crystal	symmetry	functional	remark	B/G	longitudinal sound velocity [km s⁻¹]	transverse sound velocity [km s⁻¹]	average sound velocity [km s⁻¹]	Debye temperature [K]	minimum phonon thermal conductivity [W m-1 K-1]
La₈CN₃	C2/m, No. 12	r2SCAN+rVV10	metallic, and in good metals electrons carry most of the heat	3.36	3.16	1.46	1.64	165	0.38